formula & symmetry & system & method & remark & result \\
\hline
monoclinic HfO2 & P21/c & Cd on Hf's site, net spin 1 μB at charge -1 and 0 μB at charge -2 & r2SCAN meta-GGA & one charge is never the lowest (negative U); such energies were too low in their lab check & E$_{em}$ for electron capture at q = -1 (vertical, if radiative) 3.24 eV \\
α-cristobalite SiO2(101) with 4.9 single silanols per nm² & - & reaction O-SiMe2(NMe2)* + HCOOH → O-SiMe2(O2CH)* + HNMe2 (co-reactant's ligand exchange; following O-H* + SiMe2(NMe2)2 → O-SiMe2(NMe2)* + HNMe2; the grafted Si is bonded to one O of the surface), 1.63 nm² cell & rev-vdW-DF2//r2SCAN+rVV10 & r2SCAN+rVV10 missed its lab check on barriers; the saddle may be that of another motion & activation energy from the adsorbed state 0.39 eV; transition state energy with respect to the isolated reactants 0.19 eV; reverse barrier from the adsorbed products 0.80 eV; overall energy barrier including desorption (largest rise from any state to a later one) 0.39 eV \\